According to MS2, trigonal TiV3In2C2 in P3m1 has a N(E) within ~0.2 eV of EF of 0.615 states/eV per atom.
According to r2SCAN, cubic Sr2AuP in Fm-3m has a CBM effective mass of 0.17 mₑ.
At the r2SCAN+D3(BJ) level, monoclinic InSeS in P21/c shows a harmonic mean of the directional hole effective masses of 0.973 mₑ.
At the r2SCAN level, orthorhombic ordered Mg0.5Cd0.5As2 in P2221 (SL with (m, n) = (2, 2)) shows a ΔEf of -0.3 eV per atom.
According to PBEsol, rhombohedral InB4P3As2 in R3m (under 6 GPa pressure) has a volume of 14 Å3/atom.
At the r2SCAN+D3(BJ) level, hexagonal YIr in P63/mmc shows a N(E) within ~0.2 eV of EF of 0.940 states/eV per atom and a Fermi velocity averaged over the Fermi surface of 3.514 10⁵ m/s.
According to r2SCAN-L, RhPt2Sn in P4/mmm (+1.2% uniaxial strain along [110]) has a N(E) within ~0.2 eV of EF of 0.690 states/eV per atom and a Fermi velocity averaged over the Fermi surface of 2.854 10⁵ m/s.
According to PBEsol+DMFT, rhombohedral BaPd4O8 in R-3m (in the unit cell of BaNi4O8) (remark: doubtful: differences from other cells or methods may come from unequal k-meshes, smearings or other settings) has a highest long-lived on-site d-electron moment in the paramagnetic (PM) phase of 0.445 μB and a largest instantaneous d-electron local moment of 1.149 μB.
At the PET-OMat-S (machine-learned potential) level, rhombohedral Mo2VC2 in R-3m (remark: without LO-TO splitting) shows a highest Γ-point phonon frequency of 657 cm^-1.
According to r2SCAN, cubic Li in Im-3m (uniaxially strained by -2.4% along [001]) has a resistivity–mean free path product in the basal plane of 9.683 10⁻¹⁶ Ω m², a ρλ product along [001] of 9.655 10⁻¹⁶ Ω m², an elastic strain energy of -0.139 meV/atom and a uniaxial stress (+ tensile, − compressive) of 0.089 GPa.
At the r2SCAN level, trigonal Pb2SnSSe2 in P-3m1 (biaxial ε∥ = +2%, (10-10) plane) (remark: without LO-TO splitting) shows a highest Γ-point phonon frequency of 199 cm^-1.
According to rev-vdW-DF2, monoclinic SrLi2GeS2Se2 in C2 has a volume of 23 Å3/atom.
According to SevenNet-l3i5+D3(BJ) (machine-learned potential), monoclinic Rb2Li2SnO4 in C2/m has a volume of 14 Å3/atom.
At the HSE06 level, triclinic Sr2WCO6 in P-1 (remark: doubtful) shows a CBM effective mass of 0.39 mₑ.
At the GAM level, RbBe4As3 in P4/mmm (remark: doubtful: the gap is so narrow that the bands may be inverted) shows a CBM effective mass of 0.42 mₑ.
At the optB88-vdW+SOC level, L12 CrNi3 in Pm-3m shows a N(E) within ~0.2 eV of EF of 1.182 states/eV per atom, a maximum local spin moment of 2.128 μB and a maximum absolute m_orb over all atomic sites of 0.010 μB.
According to PBEsol, cubic Ti2TaCd in Fm-3m (remark: doubtful: two programs disagree under PBEsol) has a total EPC strength λ of 0.576.
According to rev-vdW-DF2, PbSb2O6-type CaSb2O6 in P-31m (biaxial ε∥ = -4.5%, (0001) plane) has a CBM effective mass of 0.42 mₑ.
At the PBEsol level, triclinic Al5Ge3 in P1 (remark: without LO-TO splitting) shows a highest Γ-point phonon frequency of 352 cm^-1.
At the HSE06 level, MnCo2S4 in P-1 (remark: not the ground state) shows a maximum local spin moment of 1.934 μB.
According to HISS, monoclinic BaBiAs in P21/m (remark: doubtful) has a N(E) within ~0.2 eV of EF of 0.267 states/eV per atom.
According to rVV10, monoclinic Cd2MnI5Cl in Cm (uniaxially strained by -1.5% along [100]) has a minimum optical phonon frequency ω_min at the Γ point (imaginary modes negative) of 31.46 cm^-1.
According to HSE12s, Ca2AuAg in P4/mmm has a volume of 25 Å3/atom.
According to PBEsol, triclinic Sn5Pb3O12 in P1 has a ΔEf of -1.3 eV per atom.
According to MACE-MPA-0 (machine-learned potential), cubic Pd7Ir in Fm-3m has a minimum optical phonon frequency ω_min at the Γ point (imaginary modes negative) of 87.53 cm^-1.
At the SevenNet-0 (machine-learned potential) level, CaGaAlSe2S2 in P21 (+0.8% biaxial strain in the (010) plane) shows an elastic strain energy of 0.932 meV/atom and an average in-plane normal stress (+ tensile, − compressive) of 0.732 GPa.
At the HSE06 level, orthorhombic BaPbLu4O8 in Amm2 (+3% (001) biaxial strain, out-of-plane dimension fixed) shows a theoretical VBM–CBM gap of 4.1 eV.
According to LDA, Pb2SiGe3 in Cm has a volume of 26 Å3/atom.
At the PET-OMAD-S (machine-learned potential) level, Au2In3Ag in R3m shows a ΔEf of -0.2 eV per atom.
At the r2SCAN level, rhombohedral RbK2LaI6 in R3 shows a theoretical VBM–CBM gap of 3.7 eV.
According to PBEsol, Sr2CoAuC in P4/mmm has a N(E) within ~0.2 eV of EF of 0.446 states/eV per atom, a GH of 34.99 GPa, a Hill Young's modulus EH of 89.90 GPa, an elastic modulus C11 of 126.3 GPa, an elastic modulus C12 of 27.11 GPa and an elastic modulus C13 of 19.11 GPa.
According to PBEsol, tetragonal ordered MgS0.2Te0.8 in I-4m2 has a θD from elastic constants of 196.7 K.